DFT results

Task: estimate the HSE06 result for the Au2SnSb2(0001) surface (R-3m, no. 166) (t_film = 8.0 Å).
Answer: calculated band gap 0.00 eV

Q: What does PBEsol give for Fe substituting for Mo in Ta2MoPd (P4/mmm) (1 in 8)?
A: The substitutional energy is 0.66 eV.

Task: estimate the r2SCAN result for a neutral B interstitial in Ti6NO2 (P-31m) (27-atom cell, from the pure elements).
Answer: E_f -0.45 eV

Q: What does HSE06 give for the Pd5Au(100) surface (C2/m, no. 12) (t_film = 6.8 Å) (remark: doubtful: it includes the strain energy of another functional's geometry)?
A: The E_surf is 1.27 J/m2.